r²SCAN run on V_O + 2 H near the a-HfO₂/a-InGaZnO₄ interface, depth in a-InGaZnO₄ = 6.3 Å, relative to interface 1 (remark: one site in one model; shallow levels aren't counted; the passivant doesn't stay bonded at the defect; a nearby site is lower; a lower state of another sort isn't counted; includes a wider rearrangement of the stack) finished: stable charge across the gap of amorphous InGaZnO4 = 4 e
TASK run on interstitial H atom in the vicinity of the a-SiO₂/a-InGaZnO₄ interface, z = 0.3 Å into a-SiO₂ (z = 0 at interface 2), nearest bonded atoms 1 O at q = +1, 1 In and 1 Zn at q = -1 (remark: one site in one model; shallow levels aren't counted; its depth differs with its charge) finished: stable charge across the gap of amorphous InGaZnO4 = 1 e